Simulation summary

Task: estimate the optB88-vdW//r2SCAN+rVV10 result for the reaction C3H7O* + H2O → iPrOH + OH* at a full inhibitor layer of isopropanol (bound by iPrOH → C3H7O* + ½ H2; 3.4 per nm²) on clean Cu(111) surface (1.48 nm² cell) (remark: r2SCAN+rVV10 missed its lab check on layers' densities and losses).
Answer: activation energy Ea referenced to the adsorbed state 0.10 eV, ΔETS (vs. separated reactants) -0.25 eV, reaction energy from the separated reactants to the adsorbed products -0.31 eV, overall energy change of reaction from isolated reactants to isolated products 0.58 eV and by-product desorption energy 0.88 eV

Task: estimate the transition-state theory on r2SCAN+rVV10 result for MoCl5 adsorbed on a full inhibitor layer of butanethiol (bound by BuSH + F* → C4H9S* + HF; 4.2 per nm²), less one molecule per cell, on amorphous HfO2 with 6.7 × 10¹⁴ F atoms/cm² (1.19 nm² cell) (remark: not checked against measurements; one patch of a glass that a learned potential made; the slab has a lower form; with estimated vibrations).
Answer: Arrhenius Ea for molecular desorption at 400 °C 1.00 eV, log10 of the pre-exponential factor for molecular desorption in s⁻¹ at 400 °C 18.6, base-10 logarithm of the rate constant for desorption of the intact molecule in s⁻¹ at 250 °C 8.9, base-10 logarithm of the rate constant for desorption of the intact molecule in s⁻¹ at 400 °C 11.1 and base-10 logarithm of the rate constant for desorption of the intact molecule in s⁻¹ at 550 °C 12.4

Q: What does transition-state theory on optB88-vdW//r2SCAN+rVV10 give for the reaction Ru(cymene)(chd) → Ru(cymene)* + chd* (Ru(cymene)(chd) = (1,3-cyclohexadiene)(p-cymene)ruthenium) at a full inhibitor layer of acetylacetone (enol) (bound by Hacac → C5H7O2* + ½ H2; 3.4 per nm²) on bare TiN(100) surface (1.78 nm² cell, gas at 10 Pa) (remark: not checked against measurements; a surface atom is drawn up, over an unknown barrier; from a constrained structure, not a true saddle; its electronic state is in doubt; the final products' energy is unknown; with estimated vibrations)?
A: The log10 of the site-normalized net reaction rate in s⁻¹ at 150 °C, with competing channels neglected is -74.6, the log10 of the site-normalized net reaction rate in s⁻¹ at 250 °C, with competing channels neglected is -60.8 and the log10 of the site-normalized net reaction rate in s⁻¹ at 350 °C, with competing channels neglected is -51.4.

Task: estimate the transition-state theory on rev-vdW-DF2//r2SCAN+rVV10 result for MoO2Br2 adsorbed on a full inhibitor layer of butanethiol (bound by BuSH → C4H9S* + ½ H2; 6.1 per nm²) on bare W(110) (1.48 nm² cell, gas at 10 Pa) (remark: not checked against measurements; the adsorbed precursor is ionized, so this holds only at about one per cell; with estimated vibrations).
Answer: log10 of the equilibrium fractional coverage by the intact molecule at 400 °C, ignoring reactions -8.9